- m-hafnium dioxide, nitrogen–fluorine complex (N(O)–F(O)), charge +1, spin 1/2, on the O site with 3 Hf at a mean 2.08 Å and the O site with 3 Hf at a mean 2.08 Å, about C1 symmetry, nucleus: O with 3 Hf at 2.06 to 2.16 Å, 2.75 Å from the atom with the most spin: HSE06 (remark: this charge is never the stable one) ¹⁷O Fermi contact term -3.81 MHz, ¹⁷O axial hyperfine parameter b with A∥ = a + 2b -3.47 MHz, oxygen-17 quadrupole coupling constant (QCC) 1.04 MHz, η_Q 0.51, Voronoi atomic spin population ρ 0.019 electrons, s-orbital spin population in the atom's PAW sphere 0.001 electrons